We ran r2SCAN meta-GGA on F12PuRb2Zn3 (R-3m, #166) and found that its atomic volume is 14.8 A^3/atom.
We ran r2SCAN meta-GGA on OSnTi3 (Cmcm, #63) and found that its atomic volume is 14.8 A^3/atom.
When NdClF2 (Cmcm) is calculated with r2SCAN meta-GGA, the atomic volume is 17.5 A^3/atom.
We ran r2SCAN meta-GGA on ScMgNi2 (P4/mmm) and found that its atomic volume is 14.7 A^3/atom.